First-principles data

With HISS, we obtain for O vacancy near the amorphous HfO2/amorphous In2O3 interface (z = 5.4 Å into amorphous HfO2, with z = 0 at interface 1) (remark: one site in one model; one charge is only metastable; the defect moves or rebonds away from this site; a lower structure may be missing; the same calculation in HSE06 missed its lab check) a thermodynamic charge-state transition energy (+2/+1) measured from the valence band top of amorphous In2O3 of 5.99 eV and a thermodynamic charge-state transition energy (+2/0) measured from the valence band top of amorphous In2O3 of 4.74 eV.